Simulation summary

r2SCAN run on amorphous InGaZnO₄ (a-InGaZnO₄), Ga atom (neighbours O at 1.84, 1.84 and 1.88 Å; nearest metal Zn at 2.93 Å; 1.91 Å from the defect) with the most spin in its sphere at an O vacancy (charge +1; the missing O was bonded to 1 In, 1 Ga and 2 Zn; nearest metals Ga at 1.9 Å, Zn at 2.3 Å, In at 2.4 Å, Zn at 2.4 Å and In at 3.6 Å) (remark: not checked against measurements; a learned potential made the glass; it may ionize in a larger cell; this method's Ga and In couplings were 30 to 70% too small in two measured radicals; the isotropic part lacks core polarization; this form is never the stable one in HSE06) finished: A_iso(⁶⁹Ga) = 2377 MHz, ⁶⁹Ga hyperfine tensor principal component with the smallest absolute value = 2308 MHz, ⁶⁹Ga hyperfine coupling A_yy (intermediate-magnitude principal value) = 2308 MHz, principal ⁶⁹Ga HFCC (largest in magnitude) = 2515 MHz
r2SCAN run on amorphous Ga₂O₃ (a-Ga₂O₃), Ga atom (neighbours O at 1.88, 1.94, 2.08 and 2.31 Å; nearest metal Ga at 2.99 Å; 1.89 Å from the defect) with the most spin in its sphere at an O vacancy (charge +1; the missing O was bonded to 3 Ga; nearest metals Ga at 1.9 Å, Ga at 2.3 Å, Ga at 2.9 Å, Ga at 3.2 Å and Ga at 3.5 Å) (remark: not checked against measurements; a learned potential made the glass; this method's Ga and In couplings were 30 to 70% too small in two measured radicals; the isotropic part lacks core polarization; this form is never the stable one in HSE06) finished: A_iso(⁶⁹Ga) = 4044 MHz, ⁶⁹Ga hyperfine tensor principal component with the smallest absolute value = 3967 MHz, ⁶⁹Ga hyperfine coupling A_yy (intermediate-magnitude principal value) = 3969 MHz, principal ⁶⁹Ga HFCC (largest in magnitude) = 4197 MHz
LAK on r2SCAN geometries run on amorphous Ga-Zn oxide (Ga:Zn = 5:1), Ga atom (neighbours O at 1.84, 1.86, 1.86 and 1.86 Å; nearest metal Ga at 2.75 Å; 4.21 Å from the defect) at an O vacancy holding one H (charge 0; as H on metal; the missing O was bonded to 3 Ga; nearest metals Ga at 1.6 Å, Ga at 1.7 Å, Ga at 1.9 Å, Zn at 3.2 Å and Ga at 3.3 Å) (remark: not checked against measurements; a learned potential made the glass; the isotropic part lacks core polarization; this form is never the stable one in HSE06) finished: A_iso(⁶⁹Ga) = 63.4 MHz, ⁶⁹Ga hyperfine tensor principal component with the smallest absolute value = 61.1 MHz, ⁶⁹Ga hyperfine coupling A_yy (intermediate-magnitude principal value) = 61.2 MHz, principal ⁶⁹Ga HFCC (largest in magnitude) = 67.7 MHz
r2SCAN run on a-InGaO (In:Ga = 1:5), Ga atom (neighbours O at 1.82, 1.85, 1.86 and 1.89 Å; nearest metal Ga at 3.09 Å; 4.36 Å from the defect) at an O vacancy (charge +1; the missing O was bonded to 3 Ga; nearest metals Ga at 1.8 Å, Ga at 2.2 Å, Ga at 2.2 Å, Ga at 2.7 Å and Ga at 3.4 Å) (remark: not checked against measurements; a learned potential made the glass; this method's Ga and In couplings were 30 to 70% too small in two measured radicals; the isotropic part lacks core polarization; this form is never the stable one in HSE06) finished: A_iso(⁶⁹Ga) = 103 MHz, ⁶⁹Ga hyperfine tensor principal component with the smallest absolute value = 99.0 MHz, ⁶⁹Ga hyperfine coupling A_yy (intermediate-magnitude principal value) = 100 MHz, principal ⁶⁹Ga HFCC (largest in magnitude) = 109 MHz